First-principles data

gaseous GeCl3(OSiMe3) (name: trichloro(trimethylsiloxy)germane) was studied in binary-encounter-Bethe (BEB) theory on G0W0 levels//ωB97X-D3(BJ) (remark: not checked against measurements), where its electron-impact TICS at 12 eV equals 0.208 Å², its electron-impact TICS at 15 eV equals 2.80 Å², its electron-impact TICS at 20 eV equals 9.32 Å², its electron-impact TICS at 30 eV equals 18.3 Å², its electron-impact TICS at 50 eV equals 25.5 Å² and its electron-impact TICS at 70 eV equals 26.8 Å². Within binary-encounter-Bethe (BEB) theory on G0W0 levels//ωB97X-D3(BJ), gaseous SnCl4(PH3) (name: tetrachloro(phosphine)tin) (remark: not checked against measurements) is found to have an electron-impact TICS at 12 eV of 0.299 Å², an electron-impact TICS at 15 eV of 3.28 Å², an electron-impact TICS at 20 eV of 8.94 Å², an electron-impact TICS at 30 eV of 16.3 Å², an electron-impact TICS at 50 eV of 21.5 Å² and an electron-impact TICS at 70 eV of 22.1 Å². Within binary-encounter-Bethe (BEB) theory on Hartree-Fock orbitals with an ωB97M-V threshold, gaseous NMe2 (name: dimethylaminyl radical) (remark: not checked against measurements; its ionization threshold is unsure) is found to have an electron-impact TICS at 12 eV of 0.231 Å². Within binary-encounter-Bethe (BEB) theory on G0W0 levels//ωB97X-D3(BJ), gaseous SiCl2BrI (name: bromodichloroiodosilane) (remark: not checked against measurements) is found to have an electron-impact TICS at 12 eV of 0.706 Å², an electron-impact TICS at 15 eV of 3.47 Å², an electron-impact TICS at 20 eV of 8.33 Å², an electron-impact TICS at 30 eV of 14.3 Å², an electron-impact TICS at 50 eV of 18.4 Å² and an electron-impact TICS at 70 eV of 18.7 Å². gaseous Al(CH2SiMe3)Cl2 (name: dichloro(trimethylsilylmethyl)aluminium) was studied in binary-encounter-Bethe (BEB) theory on G0W0 levels//ωB97X-D3(BJ) (remark: not checked against measurements), where its electron-impact TICS at 12 eV equals 0.452 Å², its electron-impact TICS at 15 eV equals 3.30 Å², its electron-impact TICS at 20 eV equals 9.69 Å², its electron-impact TICS at 30 eV equals 18.2 Å², its electron-impact TICS at 50 eV equals 24.4 Å² and its electron-impact TICS at 70 eV equals 25.3 Å². Within binary-encounter-Bethe (BEB) theory on Hartree-Fock orbitals with an ωB97M-V threshold, gaseous MnBr3 (name: manganese tribromide) (remark: not checked against measurements; its ionization threshold is unsure) is found to have an electron-impact TICS at 12 eV of 0.327 Å² and an electron-impact TICS at 15 eV of 2.56 Å². gaseous MoO2Cl(OiPr) (name: chloro(isopropoxo)dioxomolybdenum) was studied in binary-encounter-Bethe (BEB) theory on G0W0 levels//ωB97X-D3(BJ) (remark: not checked against measurements), where its electron-impact TICS at 12 eV equals 0.102 Å², its electron-impact TICS at 15 eV equals 1.69 Å², its electron-impact TICS at 20 eV equals 6.08 Å², its electron-impact TICS at 30 eV equals 12.6 Å², its electron-impact TICS at 50 eV equals 18.5 Å² and its electron-impact TICS at 70 eV equals 20.1 Å². Within binary-encounter-Bethe (BEB) theory on G0W0 levels//ωB97X-D3(BJ), gaseous SnFBr3 (name: tribromofluorotin) (remark: not checked against measurements) is found to have an electron-impact TICS at 12 eV of 0.215 Å², an electron-impact TICS at 15 eV of 2.58 Å², an electron-impact TICS at 20 eV of 6.64 Å², an electron-impact TICS at 30 eV of 11.8 Å², an electron-impact TICS at 50 eV of 15.6 Å² and an electron-impact TICS at 70 eV of 16.1 Å². gaseous RuO2H2 (name: dihydridodioxoruthenium) was studied in binary-encounter-Bethe (BEB) theory on G0W0 levels//ωB97X-D3(BJ) (remark: not checked against measurements), where its electron-impact TICS at 12 eV equals 0.0626 Å², its electron-impact TICS at 15 eV equals 0.716 Å², its electron-impact TICS at 20 eV equals 2.58 Å², its electron-impact TICS at 30 eV equals 5.26 Å², its electron-impact TICS at 50 eV equals 7.67 Å² and its electron-impact TICS at 70 eV equals 8.43 Å². gaseous Hf(NCO)4 (name: tetrakis(isocyanato)hafnium) was studied in binary-encounter-Bethe (BEB) theory on G0W0 levels//ωB97X-D3(BJ) (remark: not checked against measurements), where its electron-impact TICS at 12 eV equals 0.142 Å², its electron-impact TICS at 15 eV equals 1.73 Å², its electron-impact TICS at 20 eV equals 5.56 Å², its electron-impact TICS at 30 eV equals 12.3 Å², its electron-impact TICS at 50 eV equals 18.9 Å² and its electron-impact TICS at 70 eV equals 21.1 Å². Within binary-encounter-Bethe (BEB) theory on G0W0 levels//ωB97X-D3(BJ), gaseous ZrF4(thf) (name: tetrafluoro(tetrahydrofuran)zirconium) (remark: not checked against measurements) is found to have an electron-impact TICS at 12 eV of 0.0285 Å², an electron-impact TICS at 15 eV of 0.731 Å², an electron-impact TICS at 20 eV of 4.42 Å², an electron-impact TICS at 30 eV of 10.8 Å², an electron-impact TICS at 50 eV of 17.1 Å² and an electron-impact TICS at 70 eV of 19.4 Å². Within binary-encounter-Bethe (BEB) theory on G0W0 levels//ωB97X-D3(BJ), gaseous GeMe2Br2 (name: dibromodimethylgermane) (remark: not checked against measurements) is found to have an electron-impact TICS at 12 eV of 0.863 Å², an electron-impact TICS at 15 eV of 3.45 Å², an electron-impact TICS at 20 eV of 8.06 Å², an electron-impact TICS at 30 eV of 13.9 Å², an electron-impact TICS at 50 eV of 17.9 Å² and an electron-impact TICS at 70 eV of 18.3 Å². Within binary-encounter-Bethe (BEB) theory on G0W0 levels//ωB97X-D3(BJ), gaseous InCl2(OMe) (name: dichloro(methoxo)indium) (remark: not checked against measurements) is found to have an electron-impact TICS at 12 eV of 0.176 Å², an electron-impact TICS at 15 eV of 1.95 Å², an electron-impact TICS at 20 eV of 5.40 Å², an electron-impact TICS at 30 eV of 10.1 Å², an electron-impact TICS at 50 eV of 14.2 Å² and an electron-impact TICS at 70 eV of 15.2 Å². Within binary-encounter-Bethe (BEB) theory on G0W0 levels//ωB97X-D3(BJ), gaseous SnF4(SMe2) (name: (dimethyl sulfide)tetrafluorotin) (remark: not checked against measurements) is found to have an electron-impact TICS at 12 eV of 0.0665 Å², an electron-impact TICS at 15 eV of 0.648 Å², an electron-impact TICS at 20 eV of 3.78 Å², an electron-impact TICS at 30 eV of 9.25 Å², an electron-impact TICS at 50 eV of 14.5 Å² and an electron-impact TICS at 70 eV of 16.3 Å². gaseous AlH2(NCO) (name: dihydrido(isocyanato)aluminium) was studied in binary-encounter-Bethe (BEB) theory on G0W0 levels//ωB97X-D3(BJ) (remark: not checked against measurements), where its electron-impact TICS at 12 eV equals 0.113 Å², its electron-impact TICS at 15 eV equals 0.933 Å², its electron-impact TICS at 20 eV equals 2.76 Å², its electron-impact TICS at 30 eV equals 5.45 Å², its electron-impact TICS at 50 eV equals 7.67 Å² and its electron-impact TICS at 70 eV equals 8.19 Å².